Computed values

formula, space group, system, theory, remark, result
Sc4TiAsTe2, P2/m, -, DFT-HSE06, not the ground state, theoretical band gap Eg 0.00 eV
AgSc4AlSe8 (silver scandium aluminum selenide), P-42m, +1.2% [100] uniaxial strain, DFT-r2SCAN, doubtful, average electron effective mass 2.56 m0